Simulation summary

BeZn2SSe2 (Imm2) was studied in PBEsol, where its compression modulus equals 74 GPa.
RhNi3Al4 (P4/mmm) was studied in PET-OMat-S (machine-learned potential), where its compression modulus equals 165 GPa.
HfTa2NbC4 (R3m) was studied in PET-OMAD-S (machine-learned potential), where its compression modulus equals 279 GPa.
Ga3AlSeTe5 (Cm) was studied in PBEsol, where its compression modulus equals 26 GPa.
Pd4CoCu3O8 (R-3m) was studied in CHGNet 0.3.0 (machine-learned potential), where its compression modulus equals 145 GPa.
Lu2Cu2Co2AsP3 (C2) was studied in SevenNet-l3i5 (machine-learned potential), where its compression modulus equals 129 GPa.
Ag2SiTe3 (P2_1/c) was studied in PET-OMAD-S (machine-learned potential), where its compression modulus equals 34 GPa.
Within PET-MAD-S 1.6 (machine-learned potential), Cd4Sn3GeAs8 (C2) is found to have a compression modulus of 55 GPa.
Within PET-OMat-S (machine-learned potential), Cs2TaBr6 (P-3m1) is found to have a compression modulus of 6 GPa.
Within PET-OMat-S (machine-learned potential), Ag2Cu4BiAsSe8 (Amm2) is found to have a compression modulus of 54 GPa.
SrNi2ZnF8 (Cmmm) was studied in PBEsol, where its compression modulus equals 94 GPa.
Cd2Zn3HgS5Te (P1) was studied in PET-OMat-S (machine-learned potential), where its compression modulus equals 55 GPa.
CaY2Ag6 (P6/mmm) was studied in PBEsol, where its compression modulus equals 69 GPa.
Within PBEsol, RhAl3 (P6_3/mmc) is found to have a compression modulus of 144 GPa.
Within PBEsol, HfZr2Fe6Al3 (Immm) is found to have a compression modulus of 181 GPa.
Within PBEsol, ordered YGa1.5Al1.5 (R-3m) is found to have a compression modulus of 75 GPa.
Within PBEsol, WFePt2 (I4/mmm) is found to have a compression modulus of 289 GPa.
Ta3TeSe5 (Cm) was studied in r2SCAN+D3(BJ), where its compression modulus equals 41 GPa.
Within PBEsol, Sc2Ni2BiSb (R3m) is found to have a compression modulus of 108 GPa.
AgCu5 (P4/mmm) was studied in EAM (force field), where its compression modulus equals 142 GPa.
PtCuGa4 (P4/mmm) was studied in SevenNet-l3i5 (machine-learned potential), where its compression modulus equals 77 GPa.
Within PBEsol, CrRu5Si4 (P4/mmm) (remark: not the ground state) is found to have a compression modulus of 244 GPa.
Within PBEsol, Sr2Cu2BiSb (C2/m) is found to have a compression modulus of 50 GPa.
Within r2SCAN, SrCa2PSb (P4mm) is found to have a compression modulus of 29 GPa.